First-principles data

rhombohedral strontium aluminum zirconium oxide (SrAl2ZrO6) (No. 155); SevenNet-l3i5 (machine-learned potential); formation energy per atom: -2.97 eV/atom
antimony(III) selenide, sheet; GGA-PBEsol; formation energy per atom: -0.24 eV/atom